DFT results

formula	symmetry	case	functional	result
NaMgSb	P4/nmm	-1.2% biaxial strain in the (001) plane	SevenNet-l3i5 (machine-learned potential)	energy relative to the unstrained cell 1.250 meV/atom; mean in-plane stress, positive in tension -0.611 GPa
C$_{3}$Mo$_{2}$N$_{4}$Ti$_{5}$	Imm2	+3% biaxial strain in the (100) plane, other dimensions held	PET-OMAD-S (machine-learned potential)	energy relative to the unstrained cell 32.98 meV/atom; mean in-plane stress, positive in tension 17.11 GPa
tetragonal silicon disulfide	I-42d	-3% uniaxial strain along [100]	SevenNet-l3i5 (machine-learned potential)	energy relative to the unstrained cell 2.287 meV/atom; uniaxial stress, positive in tension -1.031 GPa
CoNi$_{3}$Pt$_{2}$Si$_{6}$	P4mm	+0.5% biaxial strain in the (001) plane	SevenNet-l3i5 (machine-learned potential)	energy relative to the unstrained cell 0.313 meV/atom; mean in-plane stress, positive in tension 0.802 GPa